Simulation summary

Within DFT (r2SCAN), CdHg2Se3 (space group Cc) is found to have a formation enthalpy of -0.42 eV/atom.

Mo₅WSi₂ (space group P4̄m2) was studied in r2SCAN-L, where its average volume per atom equals 14.8 Å³/atom.